## LaPd2B2C in I4/mmm, tetragonal
DFT-r2SCAN results
absorption cross section per unit volume of a small sphere in water from 400 to 700 nm: 15 μm²/μm³
absorption cross section per unit volume of a small sphere in water from 700 to 1350 nm: 13 μm²/μm³

## Y4Cu3O4S4 in I-42m, tetragonal
DFT-r2SCAN results
absorption cross section per unit volume of a small sphere in water from 400 to 700 nm: 2.2 μm²/μm³
absorption cross section per unit volume of a small sphere in water from 700 to 1350 nm: 1.8 μm²/μm³